DFT results

Compound; Symmetry; Case; Method; Result; lab value
B8N3P4As; Pmm2; -; HSE06 hybrid DFT; "calculated largest spacing between adjacent energy levels near the Fermi level 1.402 eV; calculated electronic gap between occupied and empty levels 1.402 eV"; -
Mg3Cd3SSe5; Cm; point defect Li_Mg (site 2 of 3), 1 of 9 replaced; HSE06 hybrid DFT; "calculated largest spacing between adjacent energy levels near the Fermi level 2.487 eV; calculated electronic gap between occupied and empty levels 0.000 eV"; -
YTlP2Se6; P21; neutral Se vacancy (site 2 of 6), 40-atom cell; DFT-LDA; "calculated largest spacing between adjacent energy levels near the Fermi level 1.296 eV; calculated electronic gap between occupied and empty levels 1.296 eV"; -
barium strontium antimonide Ba2SrSb2; P-3m1; -; HSE06 hybrid DFT; "calculated largest spacing between adjacent energy levels near the Fermi level 0.786 eV; calculated electronic gap between occupied and empty levels 0.786 eV"; -
Mg2TeO5; C2/c; neutral point defect Va_Te, supercell of 48 atoms; HSE06 hybrid DFT; "calculated largest spacing between adjacent energy levels near the Fermi level 2.051 eV; calculated electronic gap between occupied and empty levels 2.051 eV; net μ_spin per cell 6 μB; largest single-site spin moment (m_max) 1.163 μB"; -
HgC4N2H4Br2; C2/m; neutral Br vacancy, 26-atom cell; r²SCAN+D3(BJ); "calculated largest spacing between adjacent energy levels near the Fermi level 0.992 eV; calculated electronic gap between occupied and empty levels 0.421 eV"; -
magnesium zinc oxide MgZnO2; P-4m2; neutral point defect Va_Mg, supercell of 32 atoms; r²SCAN+rVV10; "calculated largest spacing between adjacent energy levels near the Fermi level 1.585 eV; calculated electronic gap between occupied and empty levels 0.267 eV"; Mg0.5Zn0.5O (alloy): band gap = 4.5 eV (film, metastable solid solution)
CdSnGeO4; Pmc2_1; point defect Al_Ge, 1 of 4 replaced; HSE06 hybrid DFT; "calculated largest spacing between adjacent energy levels near the Fermi level 1.194 eV; calculated electronic gap between occupied and empty levels 0.000 eV"; -